{"compound": "gas-phase reaction [Ag(OEt)]2 → 2 Ag(OEt)", "method": "ωB97M-V//PBE0-D3(BJ)", "remark": "not checked against measurements", "enthalpy of dissociation at 298 K [kJ/mol]": 183.1, "Gibbs free energy of reaction at 298 K and 1 bar [kJ/mol]": 127, "Gibbs free energy of reaction at 500 K and 1 bar [kJ/mol]": 87, "Gibbs free energy of reaction at 700 K and 1 bar [kJ/mol]": 46}
{"compound": "Si(100)-(2×1), with one NH2 and one H on each dimer, and every NH2 on the same side of the row", "system": "reaction Si-H* + SiMe3(NMe2) → Si-NMe2* + SiHMe3 (SiMe3(NMe2) = (dimethylamino)trimethylsilane), 1.18 nm² cell, gas at 10 Pa", "method": "transition-state theory on optB88-vdW//r²SCAN+rVV10", "remark": "r2SCAN+rVV10 missed its lab check on sticking probabilities; a higher saddle may lie on the way; an unconfirmed saddle; from a constrained structure, not a true saddle; with estimated vibrations", "log₁₀ of the net reaction rate per surface site (s⁻¹) at 150 °C, side reactions ignored": -14.8, "log₁₀ of the net reaction rate per surface site (s⁻¹) at 250 °C, side reactions ignored": -12.7, "log₁₀ of the net reaction rate per surface site (s⁻¹) at 350 °C, side reactions ignored": -11.2, "log₁₀ of the net reaction rate per surface site (s⁻¹) at 450 °C, side reactions ignored": -10.1}
{"compound": "TaN(10-11) surface reaction (CH3)3CNH2* → (CH3)3CNH* + H* (ε phase, N-terminated slab)", "method": "optB88-vdW//rev-vdW-DF2", "remark": "the same calculation in rev-vdW-DF2 missed its lab check", "energy barrier for the surface reaction from the adsorbed initial state [eV]": 0.85, "TS energy vs. gas-phase reactant [eV]": -1.22}
{"compound": "reactant complex of the gas-phase protolysis MoOCl4 + (CH3)3CNH2 → MoO((CH3)3CNH)Cl3 + HCl", "system": "singlet spin state", "method": "PBE0-D3(BJ)//ωB97X-D3(BJ)", "remark": "not checked against measurements", "relative enthalpy at 298 K (vs. separated reactants) [kJ/mol]": -89.3}